Calculated properties

| Crystal | Symmetry | System | Theory | Remark | Surface formation energy [J m-2] |
|---|---|---|---|---|---|
| aluminum tantalate (AlTaO4) | P2/c, no. 13 | (001) surface plane, 9.8 Å film | GGA-PBEsol | - | 1.6 |
| potassium fluoride (KF) | Fm-3m, no. 225 | (110) surface plane, 7.5 Å film | PW91 | doubtful: it includes the strain energy of another functional's geometry | 0.4 |